Calculated properties

[r²SCAN+rVV10] IrSbSe4 (C2/m): band gap pressure coefficient = -302 meV/GPa, calculated band gap volume deformation potential = 7.75 eV, calculated direct band gap deformation potential ∂Eg,dir/∂ln V = 4.22 eV, modulus of hydrostatic compression = 25.6 GPa
[HSE] C14H13BrN2PdS (P-1): calculated band gap Eg = 2.30 eV
[r²SCAN] Ag5In2Sn (I4/mmm): ε1 at 633 nm = -21, imaginary permittivity ε″ at 633 nm = 19
[r²SCAN shifted to the HSE06 gap] RbSrCoH6 (F-43m): photon energy hν at the 10 per micron onset of direct absorption = 5.89 eV, optical absorption coefficient for vertical transitions at a wavelength of 589 nm = 0.00 per μm, ideal solar conversion efficiency of a 0.5 micron thick PV cell without phonon-assisted absorption = 0.0 %